Computed values

a 3-layer stack of BN in Ab Bc Ca stacking, sites lettered from the bottom, anions in capitals, in an applied vertical field D/ε0, positive upward, atoms held fixed
functional: HSE06 on r²SCAN+rVV10 geometries
remark: not checked against measurements
calculated band gap at 0 V/nm: 5.588 eV